First-principles data

Cl(ads) on Ir(111) predosed with N to 3.9 atoms per nm², periodic surface cell of 1.03 square nanometres
functional: optB88-vdW//rev-vdW-DF2
remark: the same calculation in rev-vdW-DF2 missed its lab check on clean surfaces
energy of adsorption (negative = exothermic): -2.79 eV
ΔE_ads relative to the clean surface (positive = weaker adsorption): 0.33 eV

SiH3CH3 adsorbate on a tetragonal MoSi2(112) slab with Si termination and a pre-existing I adlayer of 5.6 atoms nm⁻², periodic surface cell of 1.24 square nanometres
functional: r2SCAN+rVV10//rev-vdW-DF2
remark: the same calculation in rev-vdW-DF2 missed its lab check on clean surfaces; the surface itself rearranges; the search may have missed a lower arrangement of the layer
energy of adsorption (negative = exothermic): -0.32 eV
ΔE_ads relative to the clean surface (positive = weaker adsorption): 0.00 eV

ZnEt2 adsorbed on GaN(10-10), with one F on each top Ga and one H on each top N, coverage 1.01 per nm², intact
functional: rev-vdW-DF2//r2SCAN+rVV10
remark: not checked against measurements
adsorption energy, defined as E(adsorbate/surface) − E(surface) − E(free adsorbate): -0.64 eV

AlH3(N(CH3)3) adsorbed on Ru(0001) precovered with 1.3 hfac per nm², 1.59 nm² cell, hfac: hexafluoroacetylacetonate
functional: rev-vdW-DF2
remark: this method missed its lab check on clean surfaces; it may split as it lands
energy of adsorption (negative = exothermic): -4.61 eV

SiI2 at Ni-terminated Ni2Si(100) (δ phase, b < a < c axis convention) precovered by 13.4 Si per nm², periodic surface cell of 1.05 square nanometres
functional: r2SCAN+rVV10//rev-vdW-DF2
remark: the same calculation in rev-vdW-DF2 missed its lab check on clean surfaces; the surface itself rearranges
energy of adsorption (negative = exothermic): -2.71 eV

CO/NiAl(100) (Al-terminated)
functional: RPBE//rev-vdW-DF2
remark: the same calculation in rev-vdW-DF2 missed its lab check
energy of adsorption (negative = exothermic): -1.10 eV
ΔE_form with CH4, H2O and H2 gases as the energy reference: 1.62 eV

Al(CH3CH(CH2)CH3)3 adsorbed on Al-terminated RuAl(100) precovered with 1.9 tmm per nm², 1.61 nm² cell, tmm: trimethylenemethane
functional: optB88-vdW//rev-vdW-DF2
remark: the same calculation in rev-vdW-DF2 missed its lab check on clean surfaces
energy of adsorption (negative = exothermic): -1.21 eV

Si2H6 at the Si-terminated (111) surface of CoSi2 precovered by 1.3 iPr-amd per nm², 1.49 nm² cell, iPr-amd: N,N'-diisopropylacetamidinate
functional: rev-vdW-DF2
remark: this method missed its lab check on clean surfaces
energy of adsorption (negative = exothermic): -0.32 eV